HISS predicts that N-decorated O vacancy near the interface of amorphous ZrO2 on amorphous Al2O3 (0.1 angstroms inside the Al2O3 (amorphous) from interface 1) (remark: one site in one model; a metastable level in HSE06; the defect moves or rebonds away from this site; includes a wider rearrangement of the stack; its depth differs with its charge; the same calculation in HSE06 missed its lab check) has a (+3/+2) charge transition level above the VBM of amorphous ZrO2 of 2.32 eV and a (+2/+1) charge transition level above the VBM of amorphous ZrO2 of 2.08 eV.